First-principles data

PBE run on trigonal YGaAl2N4 (P3m1) finished: static dielectric constant = 11.7
r2SCAN+rVV10 run on hexagonal TaMnSi (P-62m) (remark: doubtful: it includes the strain energy of another functional's geometry) finished: formation energy = -0.49 eV per atom
PET-MAD-S 1.6 (machine-learned potential) run on wurtzite BP (P63mc), at 5 GPa finished: lowest optical phonon at the zone centre (negative if imaginary) = 227.8 cm⁻¹
SevenNet-0 (machine-learned potential) run on monoclinic ScCu2InO4 (P2/m) finished: formation energy = -1.79 eV per atom
MACE-MPA-0 (machine-learned potential) run on tetragonal Y3Si6N11 (P4bm), +1% biaxial strain in the (001) plane, other dimensions held finished: energy relative to the unstrained cell = 2.820 meV/atom, mean in-plane stress, positive in tension = 3.667 GPa
rev-vdW-DF2 run on Sn2AsI (Pmc21), -0.8% uniaxial strain along [001] finished: density of states within about 0.2 eV of the Fermi level = 0.205 states/eV per atom, energy relative to the unstrained cell = 0.191 meV/atom, uniaxial stress, positive in tension = -0.230 GPa
MACE-MPA-0 (machine-learned potential) run on Cd8Se3Te5 (Pm), Pm order with 54% unlike pairs finished: volume = 34.2 Å³ per atom
SCAN run on cubic Pt3Hg (Pm-3m), +1.6% biaxial strain in the (111) plane, other dimensions held finished: density of states within about 0.2 eV of the Fermi level = 0.998 states/eV per atom, mean Fermi velocity = 3.896 10⁵ m/s, energy relative to the unstrained cell = 10.92 meV/atom, mean in-plane stress, positive in tension = 6.790 GPa